Crystal & Space group & Case & Method & Remark & Result \\
\hline
Si at the Cu/TaN coincidence phase boundary, (111) plane of Cu against the N-terminated (0001) plane of WC-type TaN & - & substituting for Cu 0.8 Å from the interface plane, one solute atom per 0.66 nm², matched at 4:3 surface cells, rotated by 30°, TaN strained by -0.6% and -0.6% & r2SCAN meta-GGA & not checked against measurements; an idealized interface, with no sites tried inside the TaN & segregation energy relative to a substitutional site in bulk Cu (negative = favorable segregation) 0.00 eV \\
reaction of adsorbed Al(CH$_{3}$)$_{3}$I with adsorbed MoO$_{2}$I to form adsorbed Al(CH$_{3}$)$_{2}$I and MoO$_{2}$(CH$_{3}$)I on Mo(110) & - & - & harmonic transition-state theory on optB88-vdW//rev-vdW-DF2 & the same calculation in rev-vdW-DF2 missed its lab check on barriers; an adsorbate has partly split; a pose with a barely broken bond is lower; a bond is so stretched that an adsorbate may be little more than its pieces; close to its periodic image, so may depend on the cell's size; the path may rise further; the barrier may be far too high, as the path may not begin at the reactant's lowest pose; only an estimate, as no saddle converged; a reactant or product has no intact minimum & log10 k$_{fwd}$ (s⁻¹ per site, unit coverages) at 200 °C 8.1; log10 k$_{fwd}$ (s⁻¹ per site, unit coverages) at 300 °C 8.8; log10 k$_{fwd}$ (s⁻¹ per site, unit coverages) at 400 °C 9.2 \\
amorphous SiO$_{2}$ surface bearing 4.1 OH groups per nm² & - & bis(2,4-dimethylpentadienyl)ruthenium adsorbed on a full inhibitor layer of acetic acid (bound by AcOH + OH* → C2H3O2* + H2O; 3.4 per nm²), less one molecule per cell,, 1.45 nm² cell & rev-vdW-DF2//r2SCAN+rVV10 & not checked against measurements; one patch of a glass that a learned potential made; the slab has a lower form & E$_{ads}$ of the molecule (negative = bound) -0.71 eV \\
transition state of the gas-phase oxidative addition Rh(acac) + H2O → RhH(acac)(OH) & - & triplet path; acac: acetylacetonate & ωB97X-D3(BJ) & - & O···H separation in the bond undergoing cleavage 1.44 Å; O-H Mayer bond order (breaking bond) 0.33; Rh···O separation in the nascent bond 2.03 Å; Mayer bond order of the forming Rh-O bond 0.61; Rh···H separation in the nascent bond 1.58 Å; Mayer bond order of the forming Rh-H bond 0.65 \\
gas-phase dissociative ionization e⁻ + CuH(dmap) → CuH + dmap⁺ (rearranged) + 2 e⁻ & - & dmap: 1-dimethylamino-2-propoxo & B2GP-PLYP-D3(BJ)//ωB97X-D3(BJ) & not checked against measurements & thermochemical threshold E$_{th}$(0 K) 6.97 eV \\
amorphous oxide with a metal composition of In:Ga:Zn = 5:1:3 & - & O atom (neighbours In at 2.12 Å (which has 6 O), In at 2.14 Å (6 O), In at 2.20 Å (5 O), In at 2.25 Å (6 O); 2.53 Å from the defect) at interstitial H (charge -1; as H on metal; nearest metals In at 1.9 Å, In at 1.9 Å, In at 2.5 Å, In at 2.8 Å and Zn at 3.3 Å) & r2SCAN ΔSCF & not checked against measurements; a learned potential made the glass; usually not the lowest form at this charge; without the cell's charged background, about 0.2 eV higher per unit of positive charge & O 1s XPS binding energy shift vs. the mean over O atoms in the defect-free film -0.71 eV \\
single Ir adatom at an Si-substituted B-type step of Ir(111), with every second edge atom replaced by Si & - & - & transition-state theory on r2SCAN+rVV10 & this method missed its lab check on barriers; the adatom is metastable, as it's lower once it enters or rearranges the surface; the added element's arrangement is assumed & rate constant k(25 °C) per path for terrace hops 2.1e+06 s⁻¹; rate constant k(100 °C) per path for terrace hops 3.6e+07 s⁻¹; rate constant k(250 °C) per path for terrace hops 9.1e+08 s⁻¹; rate constant k(400 °C) per path for terrace hops 5.5e+09 s⁻¹ \\
a-InGaZnO$_{4}$ at a low density of 4.75 g/cm³ & - & O atom (bonded to 1 In and 2 Zn at 1.85 to 2.07 Å), defect-free, quenched sample 3 & HSE06 on r2SCAN geometries & such values missed their lab check; a learned potential made the glass & C_Q (e²qQ/h) of ¹⁷O 5.07 MHz \\
first transition state in the aqueous cleavage of the Zn-O bond of Zn(OH)(H2O)2-OSn(OH)3 (a cluster model of an oxide of In, Ga, Zn or Sn, such as IGZO or ITO) by H2O2 (keeping its O-O bond) & - & 3 further explicit waters, etchant at 1 mol/L, a path on which the metal first binds the new group; at this point: Zn-O forms & B3LYP-D4/C-PCM & - & Zn–O distance to the leaving group 1.997 Å; magnitude of the imaginary frequency ν‡ 59 cm⁻¹; interatomic distance r(Zn-O) for the developing bond 2.556 Å; ∠(incoming group···central atom–leaving group) 91 degrees \\
gaseous HO2 & - & name: hydroperoxyl radical & ωB97X-D3(BJ) & - & zero-point energy correction 0.394 eV \\
amorphous Si$_{3}$N$_{4}$ with 4.3 NH$_{2}$ and 4.3 NH per 100 Å² of surface & - & reaction [C5H7O2]* + Mo(NMe2)4 → NMe2* + [C5H7O2]Mo(NMe2)3 (Mo(NMe2)4 = tetrakis(dimethylamido)molybdenum) at a full inhibitor layer of acetylacetone (enol) (bound by Hacac + NH2* → C5H7O2* + NH3; 3.4 per nm²), 1.16 nm² cell, gas at 10 Pa & transition-state theory on HSE06-D3(BJ)//r2SCAN+rVV10 & not checked against measurements; from a constrained structure, not a true saddle; its edge-sharing tetrahedra may be unusually reactive; one patch of a glass that a learned potential made; the final products' energy is unknown; the slab has a lower form; with estimated vibrations & common logarithm of the net per-site reaction rate in s⁻¹ at 150 °C, competition from other reactions ignored -65.7; common logarithm of the net per-site reaction rate in s⁻¹ at 250 °C, competition from other reactions ignored -53.7; common logarithm of the net per-site reaction rate in s⁻¹ at 350 °C, competition from other reactions ignored -45.5 \\
Si on Sn's site in free-standing monolayer 1T-SnSe2 & - & - & rev-vdW-DF2 & not checked against measurements & formation energy when neutral (from diamond-structure Si and α-Sn) 0.32 eV \\
diamond-cubic Ge & Fd-3m & interstitial Ge, at the measured lattice, charge +1, spin 1/2, about Cs symmetry, nucleus: Ge with 5 Ge at 2.41 to 2.82 Å, 5.13 Å from the atom with the most spin & HSE06 hybrid DFT & this charge is never the stable one; the isotropic part lacks core polarization & isotropic hyperfine coupling A$_{iso}$ of the ⁷³Ge nucleus -17.8 MHz; uniaxial part (A∥ − A$_{iso}$)/2 of the Ge-73 hyperfine tensor -1.80 MHz \\
cassiterite (tin dioxide) & - & gallium on the tin site (GaSn), charge -1, no free-carrier scattering, averaged over directions & r2SCAN + T-matrix and Boltzmann transport & this method missed its lab check on dopants that give free carriers; the defect's scattering is probably a little low & lattice contribution to the thermal conductivity at 300 K with 1 × 10¹⁷ defects per cm³ 47.1 W/mK; κ$_{L}$ at 300 K with 1 × 10¹⁸ defects/cm³ 47.1 W/mK; κ$_{L}$ at 300 K with 1 × 10¹⁹ defects/cm³ 46.7 W/mK; 300 K lattice thermal conductivity at a defect density of 1E20 cm-3 43.3 W/mK; κ$_{ph}$ (T = 300 K, n$_{def}$ = 1 × 10²¹ cm⁻³) 28.7 W/mK \\
monoclinic zirconia & - & titanium–carbon defect pair (TiZr–CO), charge +2, at a 3-fold site of O, C1 symmetry & r2SCAN meta-GGA & - & average distance between the defect C atom and 2 neighboring O atoms 1.474 Å; net μ$_{spin}$ 0 Bohr magnetons \\
bare W(110) & - & reaction [C4H10O3P]H* + HfCp(NMe2)3 → [C4H10O3P]Hf(C5H5)(NMe2)2* + HNMe2 (HfCp(NMe2)3 = (cyclopentadienyl)tris(dimethylamido)hafnium) at a full inhibitor layer of butylphosphonic acid (bound by BuPO3H2 → PC4H10O3* + ½ H2; 5.4 per nm²), less one molecule per cell,, 1.48 nm² cell & r2SCAN+rVV10 & not checked against measurements; a product has no bond to the surface, and might desorb; the reference layer relaxed to a lower form & reaction energy with the products still adsorbed, referenced to the separated reactants 0.23 eV \\
the reaction Al(CH3)3* + CuCl* → Al(CH3)3Cl* + Cu* on Cu(111) & - & - & r2SCAN+rVV10//rev-vdW-DF2 & the same calculation in rev-vdW-DF2 missed its lab check; the path may rise further; a lower minimum lies just before the saddle; only an estimate, as no saddle converged; the top lies below the separated reactants or products & energy barrier measured from the isolated adsorbed reactants 0.17 eV \\
amorphous WO$_{3}$ with 4.1 OH/nm² (model of the native oxide on W) & - & reaction [C2H3O2]* + HfCl4 → Cl* + [C2H3O2]HfCl3 at a full inhibitor layer of acetic acid (bound by AcOH + OH* → C2H3O2* + H2O; 3.4 per nm²), 1.46 nm² cell, gas at 10 Pa & transition-state theory on rev-vdW-DF2//r2SCAN+rVV10 & not checked against measurements; an unconfirmed saddle; one patch of a glass that a learned potential made; with estimated vibrations & log10 of the forward rate constant from the adsorbed state (s⁻¹) at 250 °C -7.4 \\
amorphous oxide with a metal composition of In:Ga:Zn = 1:1:4 & - & O atom (bonded to 1 Ga and 2 Zn at 1.83 to 1.99 Å), defect-free, quenched sample 4 & HSE06 on r2SCAN geometries & such values missed their lab check; a learned potential made the glass & C_Q (e²qQ/h) of ¹⁷O 5.72 MHz \\
ferroelectric orthorhombic hafnium oxide & - & fluorine on the oxygen site (FO), on the O site with 3 Hf neighbours at a mean 2.10 Å, net spin 0 μB at charge +1 and 1 μB at charge 0 & HSE06 hybrid DFT & one charge is never the lowest (negative U); such values missed their lab check & E$_{rel}$ (q = +1, from the q = 0 geometry) 1.25 eV; Huang–Rhys factor in charge state +1, starting from the geometry of charge state 0 34; energy of the effective phonon mode at charge +1, 1D configuration coordinate for the +1/0 transition 31 meV; energy of the effective phonon mode at charge 0, 1D configuration coordinate for the +1/0 transition 29 meV; emission FWHM at 0 K for hole capture in charge state 0 0.56 eV \\
gaseous SiF3Cl & - & name: chlorotrifluorosilane & binary-encounter-Bethe (BEB) theory on Hartree-Fock orbitals with an ωB97M-V threshold & not checked against measurements & electron-impact TICS at 15 eV 0.260 Å²; electron-impact TICS at 20 eV 1.18 Å²; electron-impact TICS at 30 eV 3.58 Å²; electron-impact TICS at 50 eV 6.13 Å²; electron-impact TICS at 70 eV 7.10 Å²; electron-impact TICS at 100 eV 7.43 Å² \\
interstitial O$_{2}$ molecule in a-GaZnO with Ga:Zn = 1:2 & - & at a site beside a void where it rests at charge 0 as a triplet O2 molecule, with O bonded to no metal, and O bonded to no metal, Fermi level at the conduction band minimum, against O2 gas & HSE06 (relaxed in HSE06) & a learned potential made the glass; not checked against measurements, and a related check on crystals missed; without dispersion; one site in one model; includes a lasting rearrangement of the glass & formation energy of the defect in the -2 charge state -1.20 eV \\
CoSi$_{2}$(110), Co/Si-terminated: cyclo[CH(SiCl)CHCHCHCH]* → cyclo[CH(Si)CHCHCHCH]* + Cl* & - & - & harmonic transition-state theory on rev-vdW-DF2 & this method missed its lab check on barriers & log10 k$_{f}$(200 °C) in s⁻¹ 8.3; log10 k$_{f}$(300 °C) in s⁻¹ 9.4; log10 k$_{f}$(400 °C) in s⁻¹ 10.2; 300 °C reverse rate constant per site at unit coverages, log10(k/s⁻¹) 8.7 \\
hydrogen-passivated Si(110) surface with one H per outermost Si atom & - & C atom (in C2H5; bonded to 2 H and C, and to Si of the surface) of reacted C2H4 (turned into C2H5 (with H from the slab, on Si)), coverage 0.80 per nm² & HSE06 ΔSCF on r2SCAN+rVV10 geometries & not checked against measurements; other products may be lower & C 1s XPS chemical shift referenced to the C atom bonded to C and 2 H in the free C$_{2}$H$_{4}$ molecule -2.26 eV \\
3-layer WSe$_{2}$ nanosheet with AbA–BcB–CbC interlayer registry & - & sites lettered from the bottom, anions in capitals & r2SCAN+rVV10 & - & in-plane lattice constant held at the single-layer value 3.303 Å \\
Nb on Zr's site in free-standing monolayer ZrNCl (β) & - & - & HSE06 hybrid DFT & such sites, shapes and spins missed their lab check & total spin magnetisation (q = +1) 0.0 Bohr magnetons; nearest-neighbour Nb–N distance in charge state +1 2.00 Å; Bader charge of the Nb atom in charge state +1 2.49 e \\
gas-phase dissociative electron attachment e⁻ + InEt(hmds) → In(hmds)⁻ + C2H5 & - & hmds: bis(trimethylsilyl)amido & B2GP-PLYP-D3(BJ)//ωB97X-D3(BJ) & not checked against measurements & thermochemical threshold E$_{th}$(0 K) 0.13 eV \\
amorphous In-Ga-Zn oxide (In:Ga:Zn = 1:1:2) & - & In atom (bonded to 4 O and 1 H; to 5 O without the defect; 1.90 Å from the defect) at an O vacancy holding one H (charge +1; as H on metal; the missing O was bonded to 2 In and 2 Zn; nearest metals Zn at 1.9 Å, In at 2.1 Å, In at 2.5 Å, Zn at 3.0 Å and Ga at 3.4 Å) & r2SCAN meta-GGA & not checked against measurements; a learned potential made the glass; without the cell's charged background, about 0.2 eV higher per unit of positive charge; with the core hole its sign may differ & initial-state chemical shift of the In 1s binding energy from its mean in the defect-free film 0.79 eV; initial-state In 1s core-level binding energy shift relative to the same atom in the defect-free structure 0.46 eV \\
Ge-doped polar orthorhombic Hf$_{0.5}$Zr$_{0.5}$O$_{2}$ (Pca2₁) with Ge on 6.25% of cation sites & - & clamped to the polar phase's (001) plane at -3% biaxial strain, in its own lowest orientation, one quasi-random Hf15Zr15Ge2O64 cell & DFT (PBEsol) & not checked against measurements & shortest pseudocubic lattice parameter 4.864 Å; intermediate edge length of the pseudocubic cell 5.109 Å; largest of the three pseudocubic cell lengths 5.313 Å \\
CH3C(CH2)CH2 adsorbed on Al-terminated RuAl(100) precovered with 1.9 tmm per nm² & - & 1.07 nm² cell, tmm: trimethylenemethane & rev-vdW-DF2 & this method missed its lab check on clean surfaces & formation energy relative to CH$_{4}$(g) and H$_{2}$(g) 2.44 eV; shift in adsorption energy vs. the clean surface (positive if weaker) 0.00 eV \\
gas-phase dissociation TeH(NHMe) → TeH + NHMe & - & - & CCSD(T)//ωB97X-D3(BJ) & not checked against measurements & bond dissociation energy at 0 K 1.90 eV \\
gaseous ReF6⁻ & - & triplet, anion of: rhenium hexafluoride & r2SCAN-D4//ωB97X-D3(BJ) & the singlet is spin-contaminated, so the true gap is probably about twice this & triplet-to-singlet electronic energy change 0.35 eV \\